Calculated properties

## MgGeSi₂N₄ (space group I4̄, tetragonal)
PET-OMat-S (machine-learned potential) results
remark: doubtful: the cell and its end members may not have kept one structure
energy relative to the composition-weighted average of MgSiN₂ and GeSiN₂ in their I4̄2d forms: 37.80 meV atom⁻¹